Experiment gives Ti5O9 (P-1) a formation enthalpy of -4319.5 kJ/mol (298 K).
Task: estimate the r2SCAN+U result for Ti5O9 [P-1].
Answer: ΔE_f -3.25 eV atom⁻¹

Task: estimate the DFT-r2SCAN result for AlCoRuTi [F-43m].
Answer: ΔE_f -0.74 eV atom⁻¹

Task: estimate the r2SCAN+rVV10 result for Na2PaHfTe4 [P2/m].
Answer: ΔE_f -1.01 eV atom⁻¹

Q: What does r2SCAN+rVV10 give for Al2I8KLi [P-3]?
A: The ΔE_f is -1.03 eV atom⁻¹.

Q: What does DFT-r2SCAN give for Ag2In2Ga [C2/m]?
A: The ΔE_f is 0.05 eV atom⁻¹.

Task: estimate the DFT-r2SCAN result for La5Sn4 [C2/m].
Answer: ΔE_f -0.86 eV atom⁻¹

Q: What does r2SCAN+rVV10 give for C22H32N2NiO10 [P1]?
A: The ΔE_f is -0.41 eV atom⁻¹.

Task: estimate the r2SCAN+U result for F8NpPbTl2 [I-4m2].
Answer: ΔE_f -2.94 eV atom⁻¹

Task: estimate the DFT-r2SCAN result for Zr2NiSi3 [Fmmm].
Answer: ΔE_f -0.80 eV atom⁻¹

Q: What does DFT-r2SCAN give for CuGa3Hf2 [R-3m]?
A: The ΔE_f is -0.45 eV atom⁻¹.

Task: estimate the r2SCAN+rVV10 result for Rb5AgAs2 [P63/mmc].
Answer: ΔE_f -0.44 eV atom⁻¹

Task: estimate the DFT-r2SCAN result for PdCu2Al4 [I4/mmm].
Answer: ΔE_f -0.35 eV atom⁻¹

Q: What does DFT-r2SCAN give for perovskite CaH3Ni?
A: The ΔE_f is -0.52 eV atom⁻¹.

Q: What does r2SCAN+rVV10 give for Al2Mg2Se5 [P-3m1]?
A: The ΔE_f is -1.21 eV atom⁻¹.

Q: What does DFT-r2SCAN give for CaCu3La2 [P4/mmm]?
A: The ΔE_f is -0.08 eV atom⁻¹.

Q: What does DFT-r2SCAN give for LaMg2Sn2 [P4/mmm]?
A: The ΔE_f is -0.52 eV atom⁻¹.